m-HfO$_{2}$($\bar{1}$11) (bare, then O exchanged for 2 Cl, 3.1/nm²), recoil ejection of HfCl from the surface, Hf at z$_{top}$ − 2.33 Å (z$_{top}$ = highest atom), HfCl kicked as one unit along the outward normal with its shared ligands, bonded to the surface via 4 Hf-O, 1 Hf-Cl and 1 Cl-Hf, A = 1.31 nm², T = 0 K, 25.31 eV recoil, single trajectory, fragment = kicked atoms + ligands that went with them − any that came off | r2SCAN molecular dynamics | magnetic moment within the departing fragment's atomic spheres (at 338.8 fs): 0.00 μB